Simulation summary

Within r2SCAN+SOC, the (0001) surface of ZrZn3 [P63/mmc] (10.8 Å film) is found to have a calculated band gap of 0.00 eV. the Ba1 Rh2 Sb1 (10-10) surface [R-3m, rhombohedral] (3.9 Å film) was studied in DFT-PBEsol, where its calculated band gap equals 0.00 eV. Within r2SCAN+D3(BJ), an atomically thin sheet of Hf1 Se8 Sn1 Ta2 [P2/m, monoclinic] (1 layer) is found to have a calculated band gap of 0.00 eV. Within PBEsol+DMFT, Co1 Fe1 Ga1 Rh1 [F-43m, cubic] is found to have a calculated band gap of 0.00 eV. the Se1 Ti2 (100) surface [C2/m, monoclinic] (20.6 Å film) was studied in DFT-HSE06, where its calculated band gap equals 0.00 eV. Er1 Os2 Si2 [I4/mmm, tetragonal] was studied in PBEsol+SOC, where its calculated band gap equals 0.00 eV. Within DFT-r2SCAN, the Br4 Ca1 Tl2 (001) surface [C2/m, monoclinic] (15.8 Å film) is found to have a calculated band gap of 3.92 eV. Within HSE12, a thin film exposing the (100) face of Ag5 Al3 (about 9 Å thick ({103} on the underlying tetragonal axes), with Au for the outermost Ag) is found to have a calculated band gap of 0.00 eV. Within DFT-r2SCAN, the ordered Hf0.8Ti0.2N (110) surface [I4/m, tetragonal] (5.0 Å film) is found to have a calculated band gap of 0.00 eV. Within PBEsol+DMFT, BaCuCrS3 [P21/m] is found to have a calculated band gap of 0.81 eV. the Li1 Rb2 S4 V1 (010) surface [Fddd, orthorhombic] (13.0 Å film) was studied in DFT (LDA), where its calculated band gap equals 1.14 eV. the Bi1 Ti3 (100) surface [I4/mcm, tetragonal] (10.7 Å film) was studied in DFT-PBEsol, where its calculated band gap equals 0.00 eV. In experiments on bulk Bi1 Ti3 (phase not stated), the band gap is 0 eV (a metal, no gap). A thin film exposing the (0001) face of Ag3 Ga2 (about 11 Å thick, with Al for the outermost Ga) was studied in DFT-PBEsol, where its calculated band gap equals 0.00 eV. Within DFT-HSE06, As4 Bi1 P1 Y6 [C2/m, monoclinic] is found to have a calculated band gap of 0.00 eV. Within DFT-PBEsol, ordered In0.2Al0.8As0.2Sb0.6P0.2 [Cm, monoclinic] is found to have a calculated band gap of 0.73 eV. Within DFT-HSE06, the Cl6 Rb1 V1 (010) surface [C2/m, monoclinic] (10.3 Å film) is found to have a calculated band gap of 2.02 eV. Within rev-vdW-DF2, the Al1 Na1 Se2 (110) surface [I-42d, tetragonal] (4.7 Å film) is found to have a calculated band gap of 2.50 eV. Within r2SCAN+D3(BJ)-ATM, Nb1 S6 Sn1 W1 [Cm, monoclinic] is found to have a calculated band gap of 0.00 eV. Al2 La1 Si1 Sn1 [Cmcm, orthorhombic] was studied in DFT-HSE06, where its calculated band gap equals 0.00 eV. Within r2SCAN+rVV10, the Mo2 Ni1 Rh1 (100) surface [I4/mmm, tetragonal] (7.5 Å film) is found to have a calculated band gap of 0.00 eV. The (110) surface of Ru4AuAl5 [P4/mmm] (8.6 Å film) was studied in DFT-PBEsol, where its calculated band gap equals 0.00 eV. yttrium orthoscandate [Pnma, orthorhombic] was studied in DFT-r2SCAN, where its calculated band gap equals 5.06 eV. As measured, YScO3 (phase not stated) has a band gap of 5.8 eV (film, co-sputtered on Ge). Ca1 Rh1 Si1 [P4/nmm, tetragonal] was studied in DFT-PBEsol, where its calculated band gap equals 0.00 eV. the C1 Sn1 Ti3 (100) surface [P4/mbm, tetragonal] (8.9 Å film) was studied in DFT-HSE06, where its calculated band gap equals 0.00 eV. ordered Cs0.5Rb0.5HCl2 [I422, tetragonal] was studied in DFT-HSE06, where its calculated band gap equals 6.61 eV. Within DFT-HSE06, ZrNbSn [I4/mmm] is found to have a calculated band gap of 0.00 eV. TaNb2VC2 [P3m1] was studied in DFT-PBEsol, where its calculated band gap equals 0.00 eV. Within evGW@r2SCAN, Ba1 Cl2 H1 [P2/m, monoclinic] is found to have a calculated band gap of 8.99 eV. Within optPBE-vdW, a thin film exposing the (10-10) face of Bi2 La3 Se1 (about 12 Å thick (on the ordered crystal's own axes)) is found to have a calculated band gap of 0.00 eV. Within HISS, the F6 Re1 Sr1 (110) surface [Fm-3m, cubic] (9.2 Å film) is found to have a calculated band gap of 3.04 eV. the Ba1 Ir2 Sn2 (101) surface [I4/mmm, tetragonal] (4.2 Å film) was studied in DFT-r2SCAN, where its calculated band gap equals 0.00 eV. Cd1 Hg2 Te6 Zn3 [P31m, trigonal] was studied in DFT-HSE06, where its calculated band gap equals 1.12 eV.